DFT results

CeScSb (I4/mmm) | HSE06 | computed band gap 0.00 eV
YPt2In (010) surface (P21/m), 10.9-Å-thick slab | PBEsol | computed band gap 0.00 eV
Sc6PAs5 (010) surface (C2/m), 11.4-Å-thick slab | HISS | computed band gap 0.00 eV
Pb5Sn2S7 (P-1) | rev-vdW-DF2 | computed band gap 0.00 eV
potassium trisulfide (100) surface (Cmc21), 14.3-Å-thick slab | HSE06 | computed band gap 2.51 eV
Fr5Br2I3 (C2/m), (110) surface, 10.1 Å film | HSE06 | computed band gap 4.23 eV
ordered Ge0.25Si0.75 (100) surface (Pmmn), H-passivated thin film, t = 5.8 Å | r2SCAN | computed band gap 1.74 eV
Hf4AuGeN2 (11-20) surface (P-6m2), 4.8-Å-thick slab | HSE06 | computed band gap 0.00 eV
FePd5, (010) film, about 11 Å thick | HSE06 | computed band gap 0.00 eV
MgIn2As2 (P63/mmc) | HSE06 | computed band gap 0.00 eV
Ti2Pd2Ag (100) surface (P4/mbm), 14.8-Å-thick slab | r2SCAN | computed band gap 0.00 eV
BaMgAuZn (R3m), (11-20) surface, 7.0 Å film | HSE06 | computed band gap 0.00 eV